Q: What does MACE-MPA-0 (machine-learned potential) give for Ni6 Sn1 Ta1 (P4/mmm, No. 123)?
A: The lowest zone-center optical phonon frequency (negative if imaginary) is 107.6 1/cm.

Task: estimate the HSE06 hybrid DFT result for Bi2 Na2 O2 S1 Se1 (P4mm, No. 99) (uniaxial strain ∥ [001]: -1.5%).
Answer: computed lowest direct bandgap 2.046 eV

Task: estimate the HISS result for ordered SrMg$_{0.5}$Zn$_{0.5}$ (P4/mmm, No. 123) (sheared by +1.12% between the [100] and [001] axes).
Answer: lowest zone-center optical phonon frequency (negative if imaginary) 75.84 1/cm

Task: estimate the MS2 result for ordered KSnP$_{0.5}$Sb$_{0.5}$ (P3m1, No. 156).
Answer: cell volume per atom 32.9 Å³ per atom